DFT results

Formula, Symmetry, System, Method, Mean-field estimate of the Curie point from J_ij fitted to HSE06 spin-configuration energies [K], "θ_CW (HSE06, fit to magnetic configurations) [K]", HSE06 spin-wave bandwidth from exchange constants fitted to magnetic orderings [meV], Magnon stiffness by total-energy mapping with HSE06 [meV Å²]
NaFe5O8, No. 212, transition: Curie, HSE06 fit to orders, 1003, -996, 123, 925
Ni2FeSbO6, No. 146, transition: Curie, HSE06 fit to orders, 233, -118, 59, 111